Simulation summary

According to harmonic transition-state theory on optB88-vdW//rev-vdW-DF2, the surface reaction Ru(cyclo[CCHCHCHCHCH])_ads → Ru_ads + cyclo[CCHCHCHCHCH]_ads on Ru(10-15) (remark: the same calculation in rev-vdW-DF2 missed its lab check on barriers; no saddle, and the path may rise further) has a log10 of the forward rate constant in s⁻¹ (200 °C) of 9.4, a log10 of the forward rate constant in s⁻¹ (300 °C) of 9.9, a log10 of the forward rate constant in s⁻¹ (400 °C) of 10.3 and a log10 of the backward rate constant in s⁻¹ (300 °C, per site at unit coverages) of 9.7. According to HSE06 (relaxed in HSE06), substitutional F at the O site in low-density amorphous InGaZnO4 (ρ = 5.24 g/cm³) (at an O site originally bonded to Ga at 1.82 Å, Ga at 1.89 Å, Zn at 2.03 Å, Fermi level at the conduction band minimum, against ½F2 and ½O2) (remark: a learned potential made the glass; not checked against measurements; one site in one model) has a formation energy (charge +1) of -0.62 eV. According to r2SCAN+rVV10, the reaction HCOOH → CHO2* + H* (by C-H scission) on bare W(110) (1.13 nm² cell) has a C-H distance at the transition state (a bond that the reaction breaks) of 1.41 Å, a lower bound on the transition state's imaginary frequency of 538 cm-1 and a zero-point correction to the transition-state energy (relative to the separated reactants) of -0.14 eV. According to transition-state theory on ωB97M-V//r2SCAN+rVV10, dimethylbis(methylcyclopentadienyl)hafnium adsorbed on a full inhibitor layer of (dimethylamino)trimethylsilane (bound by SiMe3(NMe2) + H* → SiC3H9* + C2H7N; 2.5 per nm²), less one molecule per cell, on a-HfO2 slab with 6.7 surface OH per nm² (1.19 nm² cell, gas at 10 Pa) (remark: not checked against measurements; one patch of a glass that a learned potential made; with estimated vibrations) has a log10 of the equilibrium fractional coverage by the intact molecule, ignoring reactions (250 °C) of -3.4. At the harmonic transition-state theory on RPBE//rev-vdW-DF2 level, the reaction Ta(NH3)I2* → TaI2* + NH3* on N-terminated ε-TaN(10-11) shows a log10 of the forward rate constant in s⁻¹ (200 °C) of 4.2, a log10 of the forward rate constant in s⁻¹ (300 °C) of 5.9, a log10 of the forward rate constant in s⁻¹ (400 °C) of 7.1 and a log10 of the backward rate constant in s⁻¹ (300 °C, per site at unit coverages) of 5.1. At the r2SCAN on r2SCAN+rVV10 geometries level, a Si atom (in C7H8OSi; bonded to O and C, and to 2 O of the surface) of the adsorbed product of the step O-H* + O-SiPh(OMe)2* → (O)2SiPh(OMe)* + MeOH (earlier: SiPh(OMe)3 binds at O-H and loses OMe as MeOH) on amorphous SiO2 surface with OH at an areal density of 4.1 nm⁻² (coverage 0.69 per nm²) (remark: one small patch, and a learned potential made the glass; the surface is metastable, as it has a lower form; the product may have lower forms) shows a Bader charge of Si (ground state) of 3.10 e, a Bader charge of Si (with the core hole, counting its charge) of 2.94 e and an adsorbate's gain of Bader electrons with the core hole (which overstates the charge transfer) of 0.35. According to ωB97M-V/SMD//B3LYP-D4 with 12 explicit outer waters and a learned potential's vibrations, the aqueous conversion of [Hf(H3SiO4)(OH)3(H2O)2] (octahedral, singlet, ligand bound by 1 O, protonated at O ×3) to [Hf(H3SiO4)(OH)3(H2O)3] (capped octahedral, singlet, ligand bound by 1 O, protonated at O ×3) (balanced by liquid water; ligand, in any protonation state: silicate) (remark: not checked against measurements; unsure by about 10 kJ/mol) has a standard Gibbs energy change at 25 °C of 16.0 kJ/mol. According to optB88-vdW//rev-vdW-DF2, AlBrCl_ads → AlCl_ads + Br_ads on aluminum-terminated Al3Ta(110) (remark: this method puts whole depositions too far uphill) has a reaction energy (each species adsorbed separately) of 0.44 eV. At the CCSD(T)//ωB97X-D3(BJ) level, the gas-phase dissociative electron attachment e⁻ + HfEtCl → HfEt⁻ + Cl (remark: not checked against measurements; the spin-orbit correction may lower a closed shell slightly too much) shows a thermochemical threshold energy at 0 K of 5.19 eV. According to r2SCAN+rVV10, a 6-atom Ni cluster on bare TiN(100) (lowest form found, unreacted with the surface) (remark: this method missed its lab check) has a binding energy per atom against isolated adatoms (positive if bound) of 1.04 eV, an energy to detach one atom as an isolated adatom of 1.07 eV, an energy per atom relative to the bulk metal of 1.15 eV, a binding energy per atom against free atoms (positive if bound) of 3.70 eV, an energy to split into adsorbed clusters of 4 and 2 atoms of 1.49 eV and an energy to split into adsorbed clusters of 3 and 3 atoms of 1.98 eV. According to rev-vdW-DF2, the reaction SiH* → H* + Si* on Rh(211) precovered with 20.6 Si per nm² (1.07 nm² cell) (remark: the layer has a lower arrangement that the search missed; the barrier may be too high, as the path starts above the reactants' lowest state; counts from the reactant's rearranged layer; the top may be too high, as its layer is in a higher form than the reactant's; a lower path, on which other bonds change too, may exist) has a Si-H distance in the transition state (breaking bond) of 2.24 Å, a magnitude of the transition state's imaginary frequency (rigid slab) of 133 cm-1, a net Bader charge on the adsorbate in the transition state of -0.34 e and a zero-point correction to the forward barrier of -0.04 eV. According to r2SCAN+rVV10, Sc-doped polar orthorhombic ZrO2 (Pca2₁) with Sc on 6.25% of cation sites and charge-compensating vacancies on 1.56% of O sites (clamped to the polar phase's (001) plane at +1% biaxial strain, in its own lowest orientation, one quasi-random Zr30Sc2O63 cell) has a volume per cation site of 34.18 Å³ and a mean in-plane stress (positive if tensile) of 2.4 GPa. According to BEEF-vdW on rev-vdW-DF2 geometries, an ordered monolayer of the thiol C6H6S (R-SH → RS* + ½ H2, R = phenyl) on pristine (110) facet of Mo (4.09 molecules per nm², 2 per cell) (remark: this kind of calculation missed its lab check; such changes were mostly too negative) has a change in work function on coating of -1.56 eV. At the rev-vdW-DF2 level, the band of the Ge-Cl stretch of Cl bonded to Ge (one mode per cell) at the reacting site before the step H* + Cl* → HCl(g) (at neighbouring atoms of two dimers in one row (Si-H and Ge-Cl)) on otherwise clean Si(001)-(2×1) surface (2.4 nm² cell) shows a mean length of the stretching bonds of 2.225 Å. According to HSE06, Pt on Ta's site in B-Ta2O5 (C2/c) (with the pure elements as reservoirs) (remark: not converged with the cell's size; a hybrid suits this metal reservoir poorly; not checked against measurements) has a formation energy with Fermi level at valence band top (charge +3) of 8.29 eV. At the r2SCAN + T-matrix level, the point defect K_Si in zinc-blende carborundum (charge +1, 2 unpaired electrons) (remark: not checked against measurements; the defect's scattering is probably a little low; a weak resonance can come from the cell's size; leaves out scattering by the defect's spin or reorientation) shows a resonant phonon-scattering frequency of 4.6 THz. According to r²SCAN, decohesion between adjacent (11-20) planes in germanium(II) telluride (R3m) (polar rhombohedral structure, cut between atomic planes 2.09 Å apart, with Ge and Te outermost on both sides) has a density of broken bonds of 15.0 per nm² and a longitudinal elastic stiffness along the plane's normal of 92 GPa. At the scalar-relativistic CCSD(T) level, the magnesium–krypton neutral-atom pair in isolation (lowest electronic state found, spin-unrestricted) (remark: unlike r2SCAN's) shows a net number of unpaired spins (0.7 Å apart) of 0.00. At the B2GP-PLYP-D3(BJ)//ωB97X-D3(BJ) level, gaseous SiF3Br (name: bromotrifluorosilane) (remark: not checked against measurements) shows an adiabatic electron affinity of 0.35 eV and an anion vertical detachment energy of 2.72 eV. At the PBE0-D3(BJ)/SMD//B3LYP-D4 level, H3PO4-assisted hydrolysis of the Si-F bond of Si(SiH3)3-F (cluster model of halogen-etched Si) in water (3 further explicit waters, etchant at 1 mol/L, direct path with no adduct) (remark: this method missed its lab check; the change with temperature is unreliable) shows a log10 of the Eyring rate per bond in s⁻¹ (80 °C, 1 mol/L of etchant) of 0.2 and a log10 of the Eyring rate per bond in s⁻¹ (160 °C, 1 mol/L of etchant) of 0.6. At the HSE06 on r2SCAN+rVV10 geometries level, the 180° domain wall on the (31-40) plane in wurtzite AlN (an IDB* with a kink every 3½ cells, whose step moves those kinks, at -3% biaxial strain across the polar axis) (remark: not checked against measurements) shows a wall energy of 315.8 mJ/m² and a barrier for the whole wall to move one step of 199.2 mJ/m². At the scalar-relativistic r2SCAN level, an isolated pair of neutral Ca and Ga atoms (lowest electronic state found) shows a highest occupied orbital energy (1.8 Å apart) of -3.39 eV, a highest occupied orbital energy (2 Å apart) of -3.53 eV, a highest occupied orbital energy (2.2 Å apart) of -3.72 eV, a highest occupied orbital energy (2.4 Å apart) of -3.56 eV and a highest occupied orbital energy (2.6 Å apart) of -3.35 eV. According to rev-vdW-DF2 on r2SCAN+rVV10 geometries, the reaction Mg-O + H2O → Mg-OH + H-O of one molecule with one Mg-O bond in MgAl2O4 with an amorphous structure (lowest found in a search over such bonds) (remark: barely checked against measurements; a learned potential made the glass; probably about 0.2 eV too low, to judge by coupled cluster on molecules; the search is unsure in glasses with a metal; the molecule may have easier ways to react) has a transition-state energy (relative to the free gas and the empty glass) of -0.31 eV. At the transition-state theory on r2SCAN+rVV10 (no better than guessing on published processes) level, the initial uptake of RuO4 after the inhibitor trimethoxy(propyl)silane (100 Pa; a full layer wherever it stays) on bare Ru(0001) versus methylated amorphous SiO2 (a model of SiOCH), with 2.8 Si-CH3 and 1.4 OH per nm² (precursor at 10 Pa) (remark: this method missed its lab check on sticking probabilities; first steps on ideal surfaces, not a film's selectivity; one patch of a glass that a learned potential made; the slab may have a lower form; this approach missed its lab check on selectivity; uptake on Ru(0001) may be too high; uptake on SiOCH may be too low) shows a log10 of the uptake rate on Ru(0001) over that on SiOCH (150 °C) of 13.2, a log10 of the uptake rate on Ru(0001) over that on SiOCH (250 °C) of 11.5 and a log10 of the uptake rate on Ru(0001) over that on SiOCH (350 °C) of 10.2.